Computed values

HSE06 run on orthorhombic CaRu2Ga3 [Cmcm] finished: average DOS within approximately ±0.4 eV of the Fermi level = 0.418 states/eV per atom
HSE06 run on Ca3W2N6, (101) film, about 8 Å thick (on the ordered crystal's own axes), with P for the outermost N finished: calculated lowest direct band-gap energy E_dir = 1.358 eV
LDA run on hexagonal V5Cr [P6_3/mmc], (10-10) slab, d_slab = 4.3 Å finished: average DOS within approximately ±0.2 eV of the Fermi level = 1.735 states/eV per atom
rVV10 run on orthorhombic Ga3AlAs4 [Pmm2], neutral Al-on-As antisite defect (next to 2 Al and 2 Ga), 32-atom supercell (remark: doubtful: the moment doesn't fit the electron count, so bands are partly filled on this k-mesh) finished: net spin magnetization integrated over the cell = 0.886 μ_B, largest local magnetic moment (spin contribution) = 0.067 μ_B
OFR2 run on AuAgIn [I4mm] finished: average DOS within approximately ±0.2 eV of the Fermi level = 0.267 states/eV per atom
HSEsol run on orthorhombic Zr3Ni [Cmcm], (110) slab, d_slab = 12.3 Å finished: calculated Eg = 0.00 eV
EAM (force field) run on Pd3Au8 [C2/m] (remark: without LO-TO splitting) finished: ω_max(Γ) = 147 cm⁻¹
WC run on cubic TaRu3 [Pm-3m] finished: average DOS within approximately ±0.4 eV of the Fermi level = 1.121 states/eV per atom